{"compound": "α-AlF3(11-20) slab", "system": "reaction AlH* + 2 F* → Al vacancy + AlHF2(g) at a top Al atom (originally bonded to 5 F), periodic surface cell, 1.39 nm² in area", "method": "rev-vdW-DF2//r²SCAN+rVV10", "remark": "not checked against measurements", "desorption energy of the volatile etch product [eV]": 3.41}
{"compound": "a-HfO2 with an areal fluorine density of 6.7×10¹⁴ cm⁻²", "system": "reaction HfCl2* + 2 F* → Hf vacancy + HfF2Cl2(g) at a top Hf atom (originally bonded to 5 F and 1 O), periodic surface cell, 1.19 nm² in area", "method": "rev-vdW-DF2//r²SCAN+rVV10", "remark": "not checked against measurements; a state may be metastable; one patch of a glass that a learned potential made; the surface is metastable, as it has a lower form", "desorption energy of the volatile etch product [eV]": 3.31}
{"compound": "a-Al2O3 with an areal fluorine density of 7.2×10¹⁴ cm⁻²", "system": "reaction Al(OCH3)2* + F* → Al vacancy + AlF(OCH3)2(g) at a top Al atom (originally bonded to 2 O and 2 F), periodic surface cell, 1.11 nm² in area", "method": "HSE06-D3(BJ)//r²SCAN+rVV10", "remark": "not checked against measurements; one patch of a glass that a learned potential made; the surface is metastable, as it has a lower form", "desorption energy of the volatile etch product [eV]": 3.66}